{"formula": "NaRbH2S2", "sg": "I4/m", "xc": "HSE06", "average volume per atom [Å^3/atom]": 22}
{"formula": "GaLiS2", "sg": "I-42d", "xc": "G₀W₀@r2SCAN, before the exciton", "one-shot GW bandgap before subtracting the exciton binding energy [eV]": 4.88}